DFT results

single Ru adatom on Si-substituted Cu(100) (Si in 1/4 of the top layer)
functional: r2SCAN+rVV10
remark: the adatom is metastable, as it's lower once it enters or rearranges the surface; functionals disagree on its spin; the added element's arrangement is assumed
shortest distance to an Si atom at the most stable adsorption site: 2.25 Å
vertical adatom height in the most favourable adsorption site, referenced to the clean surface's outermost atom: 1.47 Å
Bader partial charge at the energetically preferred site: -0.50 e
size of the adatom's Hirshfeld spin moment at its lowest-energy binding site: 1.66 Bohr magnetons